First-principles data

Calculations on CuTl3P2Te2 [P-4m2] with PBEsol yield a lowest zone-center optical phonon frequency (negative if imaginary) of 31.62 1/cm.